Computed values

Within MACE-MPA-0 (machine-learned potential), cubic Cu1 Fe1 Pd1 Pt1 [F4̄3m, No. 216] (remark: without LO-TO splitting) is found to have a highest Γ-point phonon frequency of 196 cm^-1.
Within optPBE-vdW, tetragonal As1 S1 Sc1 [P4/nmm, No. 129] is found to have a calculated VBM–CBM gap of 0.0 eV.
Within PBEsol+DMFT, trigonal Hf1 N4 Nb2 Zr1 [P3m1, No. 156] (using the HfZrRu₂N₄ cell parameters) is found to have a max. long-lived d moment (PM state) of 0.100 μ_B, a maximum equal-time d-shell moment of 1.673 μ_B and a quasiparticle mass enhancement of 1.062.
triclinic C₂H₇N₃O₂ [P1̄, No. 2] was studied in r2SCAN+rVV10, where its enthalpy of formation equals -0.3 eV/atom.